Calculations on TiSnO₄ [#65] with PBE yield a ΔHf of -2.30 eV atom⁻¹.

Calculations on MoReS₄ [#59] with PBE+D3(BJ) yield a ΔHf of -0.72 eV atom⁻¹.

Calculations on In₄AlGa₃P₈ [#156] with RPBE (remark: doubtful: it includes the strain energy of another functional's geometry) yield a ΔHf of -0.31 eV atom⁻¹.

With r²SCAN, we obtain for Ti2CN [P4/mmm] a ΔHf of -1.54 eV atom⁻¹.

With PBE, we obtain for GeSiN₂O [#8] a ΔHf of -1.01 eV atom⁻¹.

With PBEsol, we obtain for chalcopyrite-type zinc germanium phosphide a ΔHf of -0.21 eV atom⁻¹. In the lab, ZnGeP2 (I-42d) shows a formation enthalpy of -96.7 kJ/mol.

With SevenNet-l3i5 (machine-learned potential), we obtain for Sn₂PbSi₅ [#6] a ΔHf of 0.27 eV atom⁻¹.

Calculations on a 2D slab of In₅GaTe₆ with PET-OMat-S (machine-learned potential) yield a ΔHf of -0.35 eV atom⁻¹.

With PBEsol, we obtain for Pb2STe [P3m1] a ΔHf of -0.39 eV atom⁻¹.

Calculations on Mg₃CuAg₄ [#21] with PET-OMAD-S (machine-learned potential) yield a ΔHf of -0.14 eV atom⁻¹.

Calculations on Cd₄Hg₄TeS₃Se₄ [#160] with PET-OMAD-S (machine-learned potential) yield a ΔHf of -0.36 eV atom⁻¹.

Calculations on In₆P₂Sb₃As [#25] with SevenNet-l3i5 (machine-learned potential) yield a ΔHf of -0.16 eV atom⁻¹.